compound  case  method  remark  result
substitutional silver on an zirconium site in a-Ru50Zr50  mean value over the sites sampled  RPBE on r²SCAN geometries  not checked against measurements; a learned potential made the glass; only 1 site gave a value  site-substitution energy against elemental bulk Ag and Zr 1.72 eV
N-terminated (10-11) surface of epsilon-phase TaN containing one Al-on-Ta point defect at a depth of 3.3 Å  -  BEEF-vdW on rescaled rev-vdW-DF2 geometries  the same calculation in rev-vdW-DF2 missed its lab check on pure metals  energy to replace one tantalum atom with aluminum using the elemental solids as reservoirs 1.58 eV
Si-terminated tetragonal WSi2(112) with one W atom 1.2 Å below the surface replaced by Zr  -  RPBE on rescaled rev-vdW-DF2 geometries  the same calculation in rev-vdW-DF2 missed its lab check on pure metals  energy to replace one tungsten atom with zirconium using the elemental solids as reservoirs -0.36 eV; segregation energy E_seg with respect to the same type of site at a depth of 5.1 Å (negative if this site is favoured) -0.75 eV
substitutional platinum on an tungsten site in a-W64B20N16  mean value over the sites sampled  PBEsol on r²SCAN geometries  not checked against measurements; a learned potential made the glass  site-substitution energy against elemental bulk Pt and W 0.24 eV
substitutional palladium on an tantalum site in a-Ta50N32O18  mean value over the sites sampled  r2SCAN meta-GGA  not checked against measurements; a learned potential made the glass  site-substitution energy against elemental bulk Pd and Ta 0.95 eV
Rh in place of one Mo atom in the top plane of the Mo(100) surface  -  rev-vdW-DF2  this method missed its lab check on pure metals  energy to replace one molybdenum atom with rhodium using the elemental solids as reservoirs -1.14 eV; segregation energy E_seg with respect to the same type of site at a depth of 4.6 Å (negative if this site is favoured) -1.48 eV
substitutional beryllium on an tantalum site in a-Ta50N32O18  mean value over the sites sampled  RPBE on r²SCAN geometries  not checked against measurements; a learned potential made the glass  site-substitution energy against elemental bulk Be and Ta 0.21 eV
Sc in place of one Al atom 4.0 Å below the Al-terminated Al3Ti(110) surface  -  BEEF-vdW on rescaled rev-vdW-DF2 geometries  the same calculation in rev-vdW-DF2 missed its lab check on pure metals  energy to replace one aluminum atom with scandium using the elemental solids as reservoirs 0.56 eV